Calculated properties

VSCl in C2/m, no. 12, free-standing 2D crystal, 1-layer slab by r2SCAN+D3(BJ) → energy of cleavage -0.31 J m-2
Sc3Zr in P-6m2, (11-20) surface, 6.5 Å film by r2SCAN+SOC → vacuum work function 3.12 eV
Ag2AsS3 in Imm2, (010) surface, 11.4 Å film by HSE06 hybrid DFT → vacuum work function 5.81 eV
Ca2Co3O8 in C2/m, no. 12 by PBEsol+DMFT → max. long-lived d moment (PM state) 0.981 Bohr magnetons, max. d-shell μ_inst 1.558 Bohr magnetons
Zr2NiAsP in P63/mmc, no. 194, neutral Ni_{Zr}, 30-atom host supercell, chemical potentials taken from the elemental phases by HSE06 hybrid DFT (remark: doubtful: it includes the strain energy of another functional's geometry) → ΔEf 3.32 eV
In4GaAl2As7 in P1, neutral Al-on-As antisite (site 7 of 7), 28-atom cell by HSE03 → calculated largest Eg near the Fermi energy 0.516 eV, calculated energy separation between the highest filled and lowest empty states 0.000 eV, M_tot per cell 0.000 Bohr magnetons, highest spin magnetic moment among all atomic sites 0.000 Bohr magnetons
Ga4NP2As in Pmm2, no. 25, neutral P_{N}, 32-atom host supercell, chemical potentials taken from the elemental phases by HSE06 hybrid DFT (remark: doubtful: it includes the strain energy of another functional's geometry) → ΔEf -1.22 eV
Pt5Cu in C2/m, no. 12 by r2SCAN+SOC → D(E) averaged from about 0.2 eV below to about 0.2 eV above EF 1.056 states/eV per atom
Cs2Ca2H2ClF3 in Fmmm, no. 69 by MS0 → volume per atom 21.5 A^3/atom
CaSn2Bi2 in R-3m, (0001) surface, 8.9 Å film by TM (remark: doubtful: it includes the strain energy of another functional's geometry) → surface energy 0.38 J m-2
(001)-oriented Ti3TaMo8 surface in Immm, no. 71, film 14.3 angstroms in thickness by r2SCAN+SOC → D(E) averaged from about 0.2 eV below to about 0.2 eV above EF 0.938 states/eV per atom
(10-10)-oriented ScZr2N3 surface in P-3m1, no. 164, film 11.1 angstroms in thickness by DFT (PBEsol) → D(E) averaged from about 0.2 eV below to about 0.2 eV above EF 0.404 states/eV per atom